We ran MGGAC on As(O) in delafossite CuInO2 [R-3m, rhombohedral] (1/14 substitution) and found that its net spin magnetic moment per cell is 1.002 Bohr magnetons and its largest local spin magnetic moment μ_spin is 0.123 Bohr magnetons.
We ran AK13 on Co substituting for C (site 1 of 2) in graphite (C) [P63/mmc] (3.57% Co) and found that its net spin magnetic moment per cell is 1 Bohr magnetons and its largest local spin magnetic moment μ_spin is 1.001 Bohr magnetons.
We ran rev-vdW-DF2 on Mn(Si) in chalcopyrite ZnSiAs2 (1/10 substitution) and found that its net spin magnetic moment per cell is 3.002 Bohr magnetons and its largest local spin magnetic moment μ_spin is 3.258 Bohr magnetons.
When Bi(Se) (site 2 of 2) in monoclinic Cd5Zn5S8Se2 [Cm, monoclinic] (1/4 substitution) is calculated with r2SCAN+D3(BJ)-ATM (remark: doubtful), the net spin magnetic moment per cell is 0.333 Bohr magnetons and the largest local spin magnetic moment μ_spin is 0.086 Bohr magnetons.
We ran DFT-LDA on Ge(Sb) in trigonal RaSb2O6 [P-31m, trigonal] (1/12 substitution) and found that its net spin magnetic moment per cell is 1.003 Bohr magnetons and its largest local spin magnetic moment μ_spin is 0.110 Bohr magnetons.
We ran r2SCAN meta-GGA on neutral V(Ir) (site 2 of 7) in orthorhombic Fe3Ir13 [Amm2, orthorhombic] (periodic cell with 32 atoms) (remark: doubtful) and found that its net spin magnetic moment per cell is 19.29 Bohr magnetons.
When Cu(Mn) in cubic MnHg3Se4 [P-43m, cubic] (1/4 substitution) is calculated with HSE06 hybrid DFT, the net spin magnetic moment per cell is 14 Bohr magnetons and the largest local spin magnetic moment μ_spin is 4.449 Bohr magnetons.
We ran GGA-PBEsol on Ag(Ni) in gamma-Ni2SiO4 (1/8 substitution) (remark: doubtful: the moment doesn't fit the electron count, so bands are partly filled on this k-mesh) and found that its net spin magnetic moment per cell is 14.42 Bohr magnetons and its largest local spin magnetic moment μ_spin is 1.585 Bohr magnetons.
When Mo(Hg) in trigonal HgTe [P3221, trigonal] (1/12 substitution) is calculated with CAM-B3LYP (remark: doubtful), the net spin magnetic moment per cell is 2 Bohr magnetons.
When Mn(Al) (next to 1 C and 3 N) in rhombohedral Al8C3N4 [R-3m, rhombohedral] (1/24 substitution) is calculated with r2SCAN+rVV10 (remark: doubtful), the net spin magnetic moment per cell is 3.86 Bohr magnetons.
We ran r2SCAN meta-GGA on Sb(Sn) in monoclinic Ca2SnGeTe4 [P2/m, monoclinic] (1/4 substitution) and found that its net spin magnetic moment per cell is 1 Bohr magnetons and its largest local spin magnetic moment μ_spin is 0.434 Bohr magnetons.
When neutral V(F) (next to 1 Li, 1 Na and 2 Y) in orthorhombic NaLiY2F8 [Cmcm, orthorhombic] (periodic cell with 24 atoms) is calculated with TM, the net spin magnetic moment per cell is 1 Bohr magnetons and the largest local spin magnetic moment μ_spin is 0.196 Bohr magnetons.
We ran DFT-LDA on neutral Cu(i) in monoclinic SnCl2 [C2/m, monoclinic] (periodic cell with 27 atoms) (remark: doubtful) and found that its net spin magnetic moment per cell is 0.000 Bohr magnetons and its largest local spin magnetic moment μ_spin is 0.000 Bohr magnetons.
When Ni substituting for V in MgVO3 [Cmcm] (1 in 6) is calculated with GGA-PBEsol (remark: doubtful: the moment doesn't fit the electron count, so bands are partly filled on this k-mesh), the net spin magnetic moment per cell is 6.044 Bohr magnetons and the largest local spin magnetic moment μ_spin is 1.612 Bohr magnetons.
We ran r2SCAN meta-GGA on As(S) in triclinic HgZnC4N4S4 [P1, triclinic] (1/8 substitution) and found that its net spin magnetic moment per cell is 1 Bohr magnetons and its largest local spin magnetic moment μ_spin is 0.230 Bohr magnetons.
We ran r2SCAN meta-GGA on Co(Cu) in tetragonal CuAlS2 [P-4m2, tetragonal] (1/16 substitution) and found that its net spin magnetic moment per cell is 2 Bohr magnetons and its largest local spin magnetic moment μ_spin is 1.788 Bohr magnetons.
We ran GGA-PBEsol on neutral V(Mn) in cubic perovskite CsMnCl3 (periodic cell with 40 atoms) and found that its net spin magnetic moment per cell is 3 Bohr magnetons and its largest local spin magnetic moment μ_spin is 4.341 Bohr magnetons.
When Mn(Lu) in M-type LuTaO4 (1/4 substitution) is calculated with BLYP, the net spin magnetic moment per cell is 4 Bohr magnetons and the largest local spin magnetic moment μ_spin is 3.635 Bohr magnetons.
We ran vdW-DF2 on Rh(Sr) in cubic SrSiO3 [Pm-3m, cubic] (1/8 substitution) and found that its net spin magnetic moment per cell is 3 Bohr magnetons and its largest local spin magnetic moment μ_spin is 2.284 Bohr magnetons.
We ran DFT-LDA on Si substituting for Al (site 4 of 4) in InAl2PAs2 [P3m1] (1 in 16) (remark: doubtful: the moment doesn't fit the electron count, so bands are partly filled on this k-mesh) and found that its net spin magnetic moment per cell is 0.539 Bohr magnetons and its largest local spin magnetic moment μ_spin is 0.151 Bohr magnetons.
We ran r2SCAN+D3(BJ) on a neutral Te-on-Bi antisite (site 3 of 4) in Bi4S3Te3 [Cm] (30-atom cell) (remark: doubtful: the moment doesn't fit the electron count, so bands are partly filled on this k-mesh) and found that its net spin magnetic moment per cell is 0.778 Bohr magnetons and its largest local spin magnetic moment μ_spin is 0.195 Bohr magnetons.
We ran PBEsol+SOC on Ti(Ag) in cubic AgBC4N4 [P-43m, cubic] (1/4 substitution) and found that its net spin magnetic moment per cell is 1 Bohr magnetons, its largest local spin magnetic moment μ_spin is 0.647 Bohr magnetons and its maximum magnitude of the site-projected orbital moment is 0.011 Bohr magnetons.
When Cu(Mg) in chalcopyrite MgSiP2 (1/16 substitution) is calculated with r2SCAN meta-GGA, the net spin magnetic moment per cell is 1 Bohr magnetons and the largest local spin magnetic moment μ_spin is 0.254 Bohr magnetons.
When Sn(In) in a sheet of InS (1/18 substitution) is calculated with GGA-PBEsol (remark: doubtful), the net spin magnetic moment per cell is 0.500 Bohr magnetons and the largest local spin magnetic moment μ_spin is 0.066 Bohr magnetons.